Compound & Case & Functional & Remark & Harmonic vibrational frequency [cm^-1] \\
\hline
hydroxylated (101) face of α-cristobalite SiO$_2$ with 4.9 OH nm⁻² present as single silanols & band of the O-H stretch of hydrogen-bonded OH bonded to Si (one mode per cell) at the reacting site before the step Hf-O-H* + SiMe3(NMe2) → Hf-O-SiMe3* + HNMe2 (earlier: HfCl4 binds at O-H and loses Cl as HCl, then H2O replaces the grafted group's Cl with OH, releasing HCl (three times)), in-plane cell area of 1.6 nm² & GGA-PBEsol & such values missed their lab check in r2SCAN+rVV10 & 3054 \\